Computed values

WC run on Ru2FeAl (Fm-3m), spins parallel finished: largest local magnetic moment (spin contribution) = 2.649 μ_B
r2SCAN+rVV10 run on FeGe2F6 (P-1), -3% biaxial strain in the (001) plane, other dimensions held finished: largest local magnetic moment (spin contribution) = 3.706 μ_B
HSE12 run on rutile MoO₂ (#136) (remark: doubtful: the cells may differ in a second way, such as a distortion that only some of them made, so their differences needn't come from the stated change) finished: largest local magnetic moment (spin contribution) = 1.871 μ_B
r2SCAN run on Ba2MnSe4 (Fmmm), -2% uniaxial strain along [100] (remark: not the ground state) finished: largest local magnetic moment (spin contribution) = 3.442 μ_B, ΔE vs. the undeformed cell = 1.816 meV atom⁻¹, uniaxial tensile stress (negative in compression) = -1.197 GPa
r2SCAN run on VCr₂CdO₆ (#146), +3% uniaxial strain along [11-20], other dimensions held finished: largest local magnetic moment (spin contribution) = 2.603 μ_B, uniaxial tensile stress (negative in compression) = 8.012 GPa
r2SCAN run on C10H6Br2CuI4N2 (P-1) finished: largest local magnetic moment (spin contribution) = 0.537 μ_B
HSE06 run on V₂ErCs₃O₈ (#164) finished: largest local magnetic moment (spin contribution) = 2.959 μ_B
HSE06 run on VGaMn₃Se₈ (#160), -0.5% biaxial strain in the (0001) plane (remark: doubtful) finished: largest local magnetic moment (spin contribution) = 3.466 μ_B